Simulation summary

formula; symmetry; system; method; remark; formation energy [eV]
BCT-zinc monoxide; -; V_{Zn}⁰ defect, O-rich chemical potentials, 32 atoms per supercell, biaxial ε∥ = +3% in (001); BLYP+D3(BJ); doubtful: it includes the strain energy of another functional's geometry; 2.9
ordered Sn0.25Si0.75C; P3m1, #156; V_{Si}⁰ defect (site 2 of 3), -1.5% biaxial epitaxial strain on (0001) (ordered-phase indexing), 32-atom simulation cell, elemental phases as reference; PET-OMat-S+D3(BJ) (machine-learned potential); -; 7.3
ordered In0.75Ga0.25P; R3m, #160; Li_{i}⁰ defect, 32-atom cell, chemical potentials of the pure elements; DFT (PBEsol); doubtful; 0.0
Ti2AlC MAX phase; P63/mmc, #194; Al_{Ti}⁰ defect, 32-atom cell, chemical potentials of the pure elements; DFT (r2SCAN); -; 1.9
Hg2ZnSTe2; Imm2, #44; V_{Zn}⁰ defect, 30-atom cell, chemical potentials of the pure elements; DFT (LDA); doubtful; 2.0
Ti2HfCN2; I4/mmm, #139; N_{i}⁰ defect, 30-atom cell, chemical potentials of the pure elements; SCAN; doubtful: it includes the strain energy of another functional's geometry; 2.3
A15 triniobium aluminide; Pm-3n, #223; Nb_{Al}⁰ defect, Al-rich limit, 32-atom supercell; PET-OMat-S (machine-learned potential); -; 0.6
ordered W0.25Mo0.75N; P-3m1, #164; V_{W}⁰ defect, 32-atom cell, chemical potentials of the pure elements; PET-MAD-S 1.6 (machine-learned potential); -; -1.2
Ga5AlN6; Cm, #8; V_{Ga}⁰ defect (site 4 of 5), 36-atom cell, chemical potentials of the pure elements; DFT (PBE); -; 7.0
CdSiMoO6; P312, #149; Si_{i}⁰ defect, 27-atom cell, chemical potentials of the pure elements; DFT (PBE); doubtful: it includes the strain energy of another functional's geometry; -1.2
AlB3P4; P-43m, #215; V_{B}⁰ defect, 32-atom cell, chemical potentials of the pure elements; DFT (PBEsol); -; 2.0
ordered Hf0.2Zr0.8N; C2/m, #12; V_{Zr}⁰ defect (site 1 of 2), 30-atom cell, chemical potentials of the pure elements; rev-vdW-DF2; doubtful: it includes the strain energy of another functional's geometry; 2.9
RuCuAl4; P4/mmm; neutral Ru vacancy, 24-atom cell, from the pure elements; DFT (PBE); -; 2.6
LiCoF4; P21/c, #14; V_{Li}⁰ defect, 36-atom cell, chemical potentials of the pure elements; r2SCAN+rVV10; "not the ground state; doubtful: it includes the strain energy of another functional's geometry"; 7.2
K2PtH6; Fm-3m; neutral H vacancy, 36-atom cell, from the pure elements; SevenNet-0 (machine-learned potential); -; 0.3
Al2InGaO6; R3, #146; In_{Al}⁰ defect (site 1 of 2), 40-atom cell, chemical potentials of the pure elements; PBE+D4; doubtful: it includes the strain energy of another functional's geometry; 5.0
zinc-blende indium monoarsenide; -; V_{As}⁰ defect, In-rich limit, 32-atom supercell; WC; doubtful: it includes the strain energy of another functional's geometry; 2.1
hafnium(IV) chloride; P-1, #2; V_{Cl}⁰ defect (2-fold site), Cl-rich limit, 30-atom supercell; PBE+D3(BJ); -; 4.0
W3MoSe8; Pmm2; neutral W vacancy (site 2 of 3), 24-atom cell, from the pure elements; vdW-DF-C09; doubtful: it includes the strain energy of another functional's geometry; 4.7
cubic caesium silver indium chloride; -; In_{i}⁰ defect, 30-atom cell, chemical potentials of the pure elements; PET-OMat-S (machine-learned potential); -; 1.0
BaFe2Al9; P6/mmm, #191; O_{i}⁰ defect, 24-atom cell, chemical potentials of the pure elements; revTPSS; doubtful: it includes the strain energy of another functional's geometry; -1.3
Mo4S3Se4Te; Cm, #8; Te_{Se}⁰ defect (site 4 of 4), 24-atom cell, chemical potentials of the pure elements; PBE+D3(BJ); -; 0.6
Sn4Ge2Se3Te3; P3m1, #156; V_{Sn}⁰ defect (site 2 of 4), 36-atom cell, chemical potentials of the pure elements; DFT (r2SCAN); -; 0.7
BaSrSb4O12; P2/m, #10; V_{O}⁰ defect (site 3 of 4), 36-atom cell, chemical potentials of the pure elements; DFT (PBE); doubtful; 3.7